First-principles data

formula; system; functional; remark; result
amorphous multicomponent oxide with In, Ga and Zn cations in a mole ratio of 4:2:3; "O atom (bonded to 2 In and 2 Zn; 3.82 Å from the defect) at interstitial H (charge -1; as a hydroxyl; nearest metals In at 2.6 Å, In at 2.8 Å, Zn at 2.8 Å, In at 2.9 Å and Zn at 3.0 Å)"; DFT-r2SCAN; "such values missed their lab check; a learned potential made the glass; it may ionize in a larger cell; metals trap two of the electrons, and in HSE06 such forms are almost never as stable as charge +1"; "nuclear quadrupole coupling constant C_Q of ¹⁷O 2.72 MHz; asymmetry parameter η of the electric field gradient tensor 0.48"
amorphous phase of InGaZnO₄ (270 K/ps quench); "O atom (bonded to 1 In and 3 Zn; 3.48 Å from the defect) at an O vacancy (charge 0; the missing O was bonded to 1 In and 2 Zn; nearest metals Zn at 1.4 Å, In at 1.7 Å, Zn at 1.8 Å, In at 3.2 Å and Zn at 3.5 Å)"; DFT-r2SCAN; "such values missed their lab check; a learned potential made the glass; the structure isn't a minimum in HSE06"; "nuclear quadrupole coupling constant C_Q of ¹⁷O 3.27 MHz; asymmetry parameter η of the electric field gradient tensor 0.71"
amorphous multicomponent oxide with In, Ga and Zn cations in a mole ratio of 1:3:6; "O atom (bonded to 1 In, 1 Ga and 2 Zn; 3.47 Å from the defect) at interstitial H (charge -1; as a hydroxyl; nearest metals Zn at 2.5 Å, Zn at 2.6 Å, In at 2.7 Å, Ga at 3.0 Å and Zn at 3.0 Å)"; LAK on r2SCAN geometries; "such values missed their lab check; a learned potential made the glass; it may ionize in a larger cell; metals trap two of the electrons, and in HSE06 such forms are almost never as stable as charge +1; includes a lasting rearrangement of the glass"; nuclear quadrupole coupling constant C_Q of ¹⁷O 3.76 MHz
amorphous In-Ga-O with In:Ga = 1:1; "O atom (bonded to 2 In and 1 Ga; 2.77 Å from the defect) at interstitial H (charge -1; as a hydroxyl; nearest metals In at 2.6 Å, In at 2.7 Å, Ga at 2.8 Å, In at 2.8 Å and In at 3.0 Å)"; DFT-r2SCAN; "such values missed their lab check; a learned potential made the glass; the structure isn't a minimum in HSE06; metals trap two of the electrons, and in HSE06 such forms are almost never as stable as charge +1; includes a lasting rearrangement of the glass"; "nuclear quadrupole coupling constant C_Q of ¹⁷O 5.29 MHz; asymmetry parameter η of the electric field gradient tensor 0.49"
amorphous multicomponent oxide with In, Ga and Zn cations in a mole ratio of 1:1:2; "O atom (bonded to 1 In and 3 Zn; 2.58 Å from the defect) at an O vacancy holding one H (charge -1; as H on metal; the missing O was bonded to 1 In and 2 Zn; nearest metals Zn at 1.6 Å, Zn at 1.9 Å, In at 2.0 Å, Zn at 3.0 Å and Zn at 3.1 Å)"; LAK on r2SCAN geometries; "such values missed their lab check; a learned potential made the glass; it may ionize in a larger cell; metals trap two of the electrons, and in HSE06 such forms are almost never as stable as charge +1; the sign means little, as η is near 1"; nuclear quadrupole coupling constant C_Q of ¹⁷O 2.02 MHz
amorphous multicomponent oxide with In, Ga and Zn cations in a mole ratio of 2:1:1; O atom (bonded to 2 In and 1 Zn at 1.88 to 2.12 Å), pristine structure from quench run 4; r2SCAN with semicore states; "such values missed their lab check; a learned potential made the glass"; nuclear quadrupole coupling constant C_Q of ¹⁷O 4.03 MHz
amorphous In-Zn-O with In:Zn = 2:1; "O atom (bonded to 3 In; 2.42 Å from the defect) at interstitial H (charge -1; as H on metal; nearest metals In at 1.8 Å, In at 2.1 Å, In at 2.7 Å, Zn at 3.1 Å and Zn at 3.4 Å)"; DFT-r2SCAN; "such values missed their lab check; a learned potential made the glass; usually not the lowest form at this charge; the sign means little, as η is near 1"; "nuclear quadrupole coupling constant C_Q of ¹⁷O 4.54 MHz; asymmetry parameter η of the electric field gradient tensor 0.90"
amorphous multicomponent oxide with In, Ga and Zn cations in a mole ratio of 5:1:6; O atom (bonded to 3 In and 1 Zn at 2.08 to 2.27 Å), pristine structure from quench run 3; DFT-r2SCAN; "such values missed their lab check; a learned potential made the glass"; "nuclear quadrupole coupling constant C_Q of ¹⁷O 1.99 MHz; asymmetry parameter η of the electric field gradient tensor 0.21"
amorphous In-Zn oxide (In:Zn = 5:1); "O atom (bonded to 2 In and 2 Zn; 2.74 Å from the defect) at an O vacancy (charge +2; the missing O was bonded to 4 In and 1 Zn; nearest metals Zn at 2.2 Å, In at 2.5 Å, In at 2.6 Å, In at 2.7 Å and In at 2.8 Å)"; DFT-r2SCAN; "such values missed their lab check; a learned potential made the glass"; "nuclear quadrupole coupling constant C_Q of ¹⁷O -2.66 MHz; asymmetry parameter η of the electric field gradient tensor 0.79"
amorphous multicomponent oxide with In, Ga and Zn cations in a mole ratio of 2:2:1; "O atom (bonded to 2 In and 1 Zn; 2.92 Å from the defect) at interstitial H (charge -1; as a hydroxyl; nearest metals Zn at 2.6 Å, In at 2.7 Å, In at 2.8 Å, In at 3.0 Å and Ga at 3.2 Å)"; HSE06 on r2SCAN geometries; "such values missed their lab check; a learned potential made the glass; metals trap two of the electrons, and in HSE06 such forms are almost never as stable as charge +1; includes a lasting rearrangement of the glass"; nuclear quadrupole coupling constant C_Q of ¹⁷O 5.48 MHz
amorphous In-Zn oxide (In:Zn = 1:3); O atom (bonded to 1 In and 4 Zn at 1.98 to 2.45 Å), defect-free, quenched sample 2; LAK on r2SCAN geometries; "such values missed their lab check; a learned potential made the glass"; nuclear quadrupole coupling constant C_Q of ¹⁷O 3.26 MHz
amorphous Ga-Zn-O with Ga:Zn = 1:1; "O atom (bonded to 1 Ga and 2 Zn; 2.97 Å from the defect) (the higher in coupling of 2 such) at an O vacancy holding one H (charge +1; as H on metal; the missing O was bonded to 2 Ga and 2 Zn; nearest metals Zn at 1.8 Å, Zn at 2.0 Å, Ga at 2.5 Å, Zn at 3.0 Å and Ga at 3.0 Å)"; DFT-r2SCAN; "such values missed their lab check; a learned potential made the glass"; "nuclear quadrupole coupling constant C_Q of ¹⁷O 5.58 MHz; asymmetry parameter η of the electric field gradient tensor 0.77"